Simulation summary

F at the Σ3 (112)[1-10] symmetric tilt grain boundary in fcc Rh, one solute atom per 0.71 nm² by RPBE (remark: the same calculation in r2SCAN missed its lab check) => E_seg at the most favorable segregation site, relative to a substitutional site in bulk Rh (negative if bound) -0.96 eV